RPBE//rev-vdW-DF2 gives the reaction Ir(EtCp)(CO)2* → Ir(EtCp)(CO)* + CO* on Ir(111) precovered with 5.6 CO per nm² (1.61 nm² cell) (remark: the reactant is unbound in this method, so this means little) an activation energy (E<sub>a</sub>) relative to the adsorbed reactant state of 0.47 eV.

r2SCAN+rVV10//rev-vdW-DF2 predicts that the reaction SiI3OCH3* → CH3O* + SiI3* on Si-terminated HfSi(210) (axes b < c < a) (remark: the same calculation in rev-vdW-DF2 missed its lab check; an adsorbate has partly split; the path may rise further; it probably has a faster way to split; only an estimate, as no saddle converged) has an activation energy (E<sub>a</sub>) relative to the adsorbed reactant state of 0.19 eV.

r2SCAN+rVV10//rev-vdW-DF2 predicts that BH<sub>3</sub>(ads) → BH<sub>2</sub>(ads) + H(ads) on Mo(110) at a N(CH<sub>3</sub>)<sub>2</sub> precoverage of 4.5 nm⁻² (slab cell with a surface area of 1.12 nm²) (remark: the same calculation in rev-vdW-DF2 missed its lab check on clean surfaces' barriers; the layer rearranges into a higher form than its reference, and a lower one may exist) has an activation energy (E<sub>a</sub>) relative to the adsorbed reactant state of 0.12 eV, an E<sub>TS</sub> − E(separately adsorbed products) of 0.50 eV and a change in transition-state energy from the clean surface, with both energies relative to the gas of 0.40 eV.

DD-PBE0 on HSE06 geometries gives the copper interstitial next to an aluminum substitutional on hafnium in monoclinic HfO<sub>2</sub> (space group P2<sub>1</sub>/c, no. 14) (charge +3, spin 1/2, about C1 symmetry, nucleus: Cu with 5 O at 1.80 to 2.36 Å, 1 Al at 2.53 Å and 1 Hf at 2.68 Å, part of the defect, 3.24 Å from the atom with the most spin) (remark: transition-metal guests' couplings missed their lab check) an A<sub>iso</sub>(⁶³Cu) of -1.48 MHz and a dipolar ⁶³Cu hyperfine coupling A<sub>dip</sub> (A∥ = A<sub>iso</sub> + 2A_dip) of -1.67 MHz.

DD-PBE0 on r2SCAN geometries predicts that an extra Ru atom in amorphous TiSi2O6 (charge +2, mean over cells) (remark: not checked against measurements; a learned potential made the glass; an electronic state is unsure) has a migration barrier over 10 Å from the lowest-energy site of 2.08 eV.

r²SCAN predicts that a sodium substitutional on aluminum in wurtzite AlN (N↑ − N↓ equivalent to 2 μB at q = 0 and 1 μB at q = -1, higher-lying local minimum at q = -1) (remark: such values missed their lab check) has a ΔE<sub>rel</sub> at q = 0, initial geometry q = -1 of 0.40 eV, a mean number of phonons emitted (Huang–Rhys factor) on relaxing in charge state 0 from the charge -1 geometry of 5.9, a ħΩ (charge 0, 0/-1 configuration coordinate) of 48 meV, a ΔE<sub>rel</sub> at q = -1, initial geometry q = 0 of 0.42 eV, a mean number of phonons emitted (Huang–Rhys factor) on relaxing in charge state -1 from the charge 0 geometry of 5.7 and a ħΩ (charge -1, 0/-1 configuration coordinate) of 55 meV.

HSE06 gives an oxygen vacancy next to a magnesium substitutional on aluminum in rhombohedral LaAlO<sub>3</sub> (space group R-3c, no. 167) (ground-state structure at each charge state q) (remark: rough, as the host's stress is far from linear; the supercell may bias an open shell's anisotropy; it may have changed its form; not checked against measurements) a (0/-1) charge transition level above the VBM at -2% biaxial strain in the (001) plane of 4.124 eV.

harmonic transition-state theory on rev-vdW-DF2 gives the MoSi<sub>2</sub>(110) surface step COH(a) → CO(a) + H(a) (tetragonal phase, Mo/Si-terminated) (remark: this method missed its lab check on barriers) a log10 k<sub>fwd</sub> (s⁻¹) at 200 °C of 4.9, a log10 k<sub>fwd</sub> (s⁻¹) at 300 °C of 6.3, a log10 k<sub>fwd</sub> (s⁻¹) at 400 °C of 7.3 and a lg(k<sub>rev</sub>/s⁻¹) at 300 °C, site-normalised, unit coverages of -3.0.

rev-vdW-DF2//r2SCAN+rVV10 predicts that the reaction O-Ta(NMe2)4* + O → O-Ta(NMe2)3(NMeCH2)* + OH (hydrogen abstraction by a radical; following O-H* + Ta(NMe2)5 → O-Ta(NMe2)4* + HNMe2; the grafted Ta is bonded to one O of the surface) on alpha-cristobalite SiO<sub>2</sub> (101) surface, single silanol coverage 4.9 /nm² (in-plane supercell area 1.63 nm²) (remark: not checked against measurements; other bonds change too) has a reaction energy ΔE, separated reactants → separated products of -1.14 eV.

ωB97M-V/C-PCM//B3LYP-D4 gives the aqueous cleavage of the Zn-O bond of Zn(OH)(H2O)2-OIn(OH)2(H2O) (a cluster model of an oxide of In, Ga, Zn or Sn, such as IGZO or ITO) by water (3 extra explicit H2O, pure water, hydrolysis reaction) (remark: this method missed its lab check; the change with temperature is unreliable; the metal has fewer neighbors than in many solids, so may react far more easily than its film; the metal may hold too few waters; ωB97M-V's barriers on metals are below measured ones; forms with a further bridge, which can be much lower, were left out) a log₁₀(k<sub>TST</sub>/s⁻¹) per bond (pure H₂O, 80 °C) of 6.8 and a log₁₀(k<sub>TST</sub>/s⁻¹) per bond (pure H₂O, 160 °C) of 7.8.

ωB97M-V/SMD//B3LYP-D4 gives the first transition state (TS1) for breaking the Si-N bond of the Si3N4 model cluster Si(OH)<sub>3</sub>-NHSiH<sub>3</sub> with HF<sub>2</sub>⁻(aq) (2 further explicit waters, etchant at 1 mol/L, associative path; at this point: Si-F forms) a Si(central)–N(leaving) Wiberg index of 0.77, an IAO atomic charge at the Si centre of 1.87 e, a partial charge on the leaving nitrogen from intrinsic atomic orbital analysis of -1.20 e and a Si-F Wiberg bond order (forming bond) of 0.19.

optB88-vdW//rev-vdW-DF2 gives the conversion of adsorbed N<sub>2</sub>O to adsorbed NO plus adsorbed nitrogen on Ru(0001) covered beforehand by 1.3 COD per nm² (1.59 nm² cell, cod: 1,5-cyclooctadiene) (remark: the same calculation in rev-vdW-DF2 missed its lab check on clean surfaces' barriers) an activation energy (E<sub>a</sub>) relative to the adsorbed reactant state of 0.11 eV, an E<sub>TS</sub> − E(separately adsorbed products) of 2.29 eV and a transition-state energy relative to the gas-phase reactant of -1.32 eV.

LAK on r2SCAN geometries predicts that an O atom (bonded to 2 In and 2 Ga at 1.86 to 2.47 Å) in non-crystalline In-Ga oxide of metal composition In:Ga = 1:2 (pristine, quenched model 5) (remark: such values missed their lab check; a learned potential made the glass) has an electric quadrupole coupling constant C_Q of the O-17 nucleus of 3.30 MHz.

optB88-vdW//rev-vdW-DF2 gives F transfer from adsorbed CH<sub>3</sub>F to the Ni/Si-terminated NiSi(010) surface (unit cell with b < a < c) to give CH<sub>3</sub>* and F* (remark: not checked against measurements) a reaction energy relative to isolated adsorbed species, without coadsorbate interactions of -2.71 eV.

RPBE on r2SCAN geometries gives vacancy-mediated zinc diffusion in NbN (space group P-6m2, no. 187) (replacing niobium, with a niobium-site vacancy as its partner) (remark: not checked against measurements; activation energies built on it missed their lab check) a migration energy in the (001) plane of 2.28 eV, an upper-bound activation energy for migration in three dimensions of 3.44 eV and a highest saddle-point energy for solute jumps, relative to the most stable solute–vacancy pair of 0.79 eV.

LAK ΔSCF on r2SCAN geometries gives an O atom (neighbours In at 2.15 Å (which has 6 O), In at 2.20 Å (5 O), In at 2.25 Å (6 O), In at 2.28 Å (6 O)) in amorphous In<sub>2</sub>O<sub>3</sub> (pristine, quenched model 6) (remark: not checked against measurements; a learned potential made the glass) an O 1s binding energy relative to the average for oxygen in the defect-free film of 0.12 eV.

transition-state theory on r2SCAN+rVV10 predicts that the reaction Ge-Ge + H2S → Ge-SH + H-Ge of one molecule with one Ge-Ge bond in amorphous GeSe (at one 2.72 Å bond picked as typical, with the attacked Ge bonded to 2 Se and 1 Ge, and the leaving Ge to 2 Se and 2 Ge at angles of 114°, 115° and 127° to the bond) (remark: not checked against measurements; a learned potential made the glass; other bonds change too; may be several orders of magnitude too high; no tunnelling or back reaction) has a decadic logarithm of the rate coefficient in s⁻¹ for a molecule in the site neighbouring the bond at 25 °C of 9.3.

binary-encounter-Bethe (BEB) theory on Hartree-Fock orbitals with an ωB97M-V threshold gives gaseous Si(allyl)F3 (name: (allyl)trifluorosilane) (remark: this method missed its lab check) a maximum total electron-impact ionization cross section of 11.4 Å².

binary-encounter-Bethe (BEB) theory on Hartree-Fock orbitals with an ωB97M-V threshold gives gaseous LaEt3 (name: triethyllanthanum) (remark: not checked against measurements) a σ<sub>ion</sub> (total, electron impact, 8 eV) of 0.280 Å², a σ<sub>ion</sub> (total, electron impact, 10 eV) of 1.77 Å², a σ<sub>ion</sub> (total, electron impact, 12 eV) of 3.19 Å², a σ<sub>ion</sub> (total, electron impact, 15 eV) of 5.63 Å², a σ<sub>ion</sub> (total, electron impact, 20 eV) of 10.7 Å² and a σ<sub>ion</sub> (total, electron impact, 30 eV) of 17.6 Å².

RPBE ΔSCF on r2SCAN+rVV10 geometries gives a surface Ta atom (bonded to H and 10 Ta, and to C and Ga of the adsorbate; 0.1 Å above the adsorbate-free surface's top heavy atom) beside reacted GaEt3 (split into C2H5Ga (on Ta), C2H5 (on Ta), C2H4 (on Ta) and H (on Ta)) on adsorbate-free Ta (110) facet (0.81 nm⁻² coverage) (remark: its lab check passed, but had no case like this; other products may be lower) a Ta 4f7/2 core-level binding energy relative to E<sub>F</sub> (calibrated against one experimental peak) of 22.07 eV and a ΔBE(Ta 4f7/2) vs. the substrate peak of 0.50 eV.

optB88-vdW//rev-vdW-DF2 predicts that the reaction SiH2I2* → SiHI2* + H* on Si-terminated tetragonal WSi2(112) precovered with 14.5 Si per nm² (1.24 nm² cell) (remark: the same calculation in rev-vdW-DF2 missed its lab check on clean surfaces' barriers; the surface itself rearranges; the layer rearranges into a lower form than its reference; an adsorbed state may be short-lived; the search may have missed a lower arrangement of the layer) has an activation energy (E<sub>a</sub>) relative to the adsorbed reactant state of 0.33 eV.

r²SCAN predicts that an O vacancy with added 2 H near the interface of Hf0.5Zr0.5O2/SiO2 on Si(001) (0.1 Å into the amorphous Hf0.5Zr0.5O2 from interface 2, the first interface of SiO2 with Hf0.5Zr0.5O2) (remark: one site in one model; includes a wider rearrangement of the stack; not checked against measurements) has a binding energy (positive if bound) relative to 2 separate atoms of interstitial H 4.8 Å into the amorphous Hf0.5Zr0.5O2 (Fermi level at the CBM of Si) of 0.37 eV.

r2SCAN with a full core hole predicts that an O atom (neighbours In at 2.03 Å (which has 5 O), In at 2.04 Å (5 O), In at 2.16 Å (6 O); 3.88 Å from the defect) at an O vacancy (charge 0; the missing O was bonded to 1 In and 2 Ga; nearest metals In at 1.4 Å, Ga at 1.8 Å, Ga at 2.3 Å, In at 3.5 Å and In at 3.5 Å) in non-crystalline In–Ga–Zn oxide with [In]:[Ga]:[Zn] = 3:1:1 (remark: such values missed their lab check; a learned potential made the glass; it may ionize in a larger cell) has an oxygen K-edge absorption threshold shift ΔE relative to the same atom in the absence of the defect of -0.45 eV and an O K-edge XAS spectral centroid relative to that of the same atom in the absence of the defect of 0.25 eV.

HSE06 on r2SCAN geometries predicts that an In atom (with a share of the trapped electrons; neighbours O at 2.09, 2.19, 2.21 and 2.57 Å; nearest metal In at 2.74 Å; 1.56 Å from the defect) at an O vacancy with one H 3.9 Å away (charge -1; as H on metal; the missing O was bonded to 2 In and 1 Ga; the metals nearest to the vacant site are In at 1.6 Å, In at 2.0 Å, In at 2.9 Å, In at 3.5 Å and Ga at 3.5 Å) in low-density non-crystalline InGaZnO<sub>4</sub> (mass density 5.24 g/cm³) (remark: such values missed their lab check, which had only other elements; a learned potential made the glass; metals trap two of the electrons, and in HSE06 such forms are almost never as stable as charge +1) has a QCC C_Q for In-115 of -374 MHz and an electric-field-gradient (EFG) asymmetry η of 0.09.

HSE06 on r2SCAN geometries gives a Zn atom (bonded to 4 O; 2.98 Å from the defect) at an O vacancy holding two H (charge +2; as one H on metal and a hydroxyl; the missing O was bonded to 1 In, 1 Ga and 2 Zn; nearest metals Zn at 2.0 Å, Zn at 2.0 Å, In at 2.2 Å, Ga at 2.4 Å and Zn at 3.4 Å) in non-crystalline In–Ga–Zn oxide with [In]:[Ga]:[Zn] = 1:1:2 (remark: such values missed their lab check; a learned potential made the glass) a nuclear quadrupole coupling constant C_Q of ⁶⁷Zn of -18.5 MHz.

r²SCAN predicts that C at the coincidence-site interface joining Ru(0001) to TiN(001) (lowest-energy interstitial site, 1 solute per 1.01 nm², 16:11 surface-cell coincidence, twist 4.3°, TiN strain 3.1% and -0.2%) (remark: not checked against measurements; an idealized interface, with no sites tried inside the TiN) has a solute trapping energy relative to an interstitial site in bulk Ru, negative if trapped of -1.04 eV.

HSE06 at r2SCAN's lattice gives a hafnium substitutional on yttrium next to an aluminum substitutional on yttrium in cubic Y<sub>2</sub>O<sub>3</sub> (charge 0, C1 symmetry, local vibrational mode: the 2nd highest of 2 found about its light atoms, mainly a stretch of O-Al) (remark: its lab check passed, but had no case like this) a wave number within the harmonic approximation of 667 cm^-1.

PBE0-D3(BJ)//ωB97X-D3(BJ) gives the Fe(OAc)<sub>2</sub> + OAc dissociation channel of the isolated Fe(OAc)<sub>3</sub> molecule (remark: not checked against measurements) a BDE at 0 K of 2.76 eV.

r2SCAN on r2SCAN+rVV10 geometries predicts that one H2 molecule in amorphous Y2Si2O7 (at one cell's bottleneck, in a ring of 3 Y, 3 Si and 6 O atoms, centred 1.97 Å from the nearest atom of the undisturbed glass, closest contact H to O 1.90 Å) (remark: not checked against measurements; a learned potential made the glass) has a permeation barrier (highest point on the lowest-barrier path through the glass, relative to the free gas) of 0.97 eV and a migration barrier from the lowest-energy site to the highest saddle point on the most favorable path through the glass of 0.97 eV.

TASK gives Hf on Si's site near the interface of pseudomorphic Si0.75Ge0.25 on Si(001) (2.0 Å into the Si from interface 1, at a site bonded to 4 Si) (remark: one site in one model; one charge is only metastable; includes a wider rearrangement of the stack) a Fermi level position above the Si<sub>0.75</sub>Ge<sub>0.25</sub> VBM where the stable charge state changes between +2 and 0 of -0.54 eV.

RPBE on r2SCAN geometries predicts that a recoiling P atom in GaP (space group F-43m, no. 216) (single 15.7 eV recoil event in a 144-atom cell at 0 K, 4-fold Ga coordination, launched ~3° from [110] and 33° from the vector to a bonded neighbour, initial line of flight passing 0.2 Å from the P atom 3.9 Å ahead) (remark: not checked against measurements) has an excess potential energy ΔE<sub>pot</sub> over the pristine lattice at the trajectory's highest-energy snapshot of 12.09 eV.

PBEsol on HSE06 geometries gives Be on Ga's site next to Li on Ga's site in β-Ga2O3 (space group C2/m) (charge -2, spin 1/2, on the Ga site with 4 O at a mean 1.84 Å and the Ga site with 6 O at a mean 2.00 Å, about C1 symmetry, nucleus: Ga with 4 O at 1.82 to 1.86 Å, 3.57 Å from the atom with the most spin) a ⁶⁹Ga nuclear quadrupole coupling eQV_zz/h of -19.9 MHz and a Voronoi spin population of the atom of 0.000 electrons.